compound & space group & system & theory & remark & result \\
\hline
Sn2O3 & R-3 & +2.4% biaxial strain in the (0001) plane & DFT-LDA & doubtful: it relaxed to a cell whose proportions differ from the given one's by over 8%; without LO-TO splitting & highest zone-center phonon 589 cm-1 \\
Sc$_5$InGaN$_7$ & #160 & - & GGA-PBEsol & - & bulk modulus 210 GPa \\
TaWN$_2$ & #174 & - & GGA-PBEsol & - & density of states within about 0.4 eV of the Fermi level 0.453 states/eV per atom \\
V$_8$Au & #139 & +1% (001) biaxial strain & HSE12 & - & density of states within about 0.2 eV of the Fermi level 0.594 states/eV per atom; energy relative to the unstrained cell 2.472 meV/atom; mean in-plane stress, positive in tension 2.933 GPa \\
CaCdO2 & R-3m & - & RPA@r2SCAN & - & formation energy -2.27 eV/atom \\
KPdO$_6$Br & #149 & - & DD-RSH-CAM & - & calculated smallest direct gap 4.889 eV \\
In2Ga3As5 & I-4m2 & - & HSE & - & volume 25.1 Å³/atom \\
Ga$_5$PAs$_3$Sb & #44 & - & GGA-PBEsol & - & formation energy -0.26 eV/atom \\
α′-Ag$_3$In & - & uniaxially strained by +1% along [111], zero transverse strain & AM05 & doubtful: the k-mesh, or the interpolation on it, may be too coarse & energy relative to the unstrained cell 0.592 meV/atom; uniaxial stress, positive in tension 1.201 GPa \\
Cd$_3$HgSTe$_3$ & #160 & - & GGA-PBEsol & doubtful & lattice thermal conductivity along the c axis at 300 K 1.205 W/(m K) \\
Sc$_3$GaO & #47 & - & GGA-PBEsol & - & bulk modulus 99 GPa \\
ZrHfGeS$_6$ & #156 & - & MVS & - & hole mass (harmonic mean over directions) 0.777 m_e \\